Computed values

As measured, unstrained ZrO2 (phase not stated) has a thermal conductivity of 2.1 W/(m K) (ceramic, 298 K) and a thermal conductivity of 0.0195 W/(cm K) (ceramic, 298 K). With PBEsol, we obtain for rutile-type ZrO2 (under biaxial strain of +1% in the (001) plane) a lowest optical phonon frequency at Γ (imaginary shown as negative) of 121.4 cm^-1, a mean phonon thermal conductivity κ_ph at a temperature of 300 K of 16.00 W/(m·K), a κ_L perpendicular to c at room temperature of 13.72 W/(m·K), a κ_ph ∥ c at room temperature of 20.57 W/(m·K) and a κ_l,avg (300 K, no isotope scattering) of 16.22 W/(m·K). Calculations on Ga3AlN3As (Cm) with PBEsol yield an average volume per atom of 13.5 A^3/atom. With SevenNet-l3i5 (machine-learned potential), we obtain for ordered Cd0.2Hg0.4Zn0.4Se (R3m) a formation energy of -0.47 eV/atom. With PBEsol, we obtain for wurtzite InSb (uniaxially strained by +1.5% along [0001]) an elastic strain energy of 1.797 meV atom⁻¹ and a uniaxial tensile stress (negative in compression) of 1.109 GPa.